Task: estimate the r2SCAN result for Si(PO4)(OH) (No. 15).
Answer: cell volume per atom 9 Å3/atom

Q: What does r2SCAN give for the Ba-Al-Sn compound Ba5Al2Sn5 (No. 12)?
A: The average Bader volume per Ba atom is 31.2 Å^3, the average Bader volume per Al atom is 20.2 Å^3 and the average Bader volume per Sn atom is 49.1 Å^3.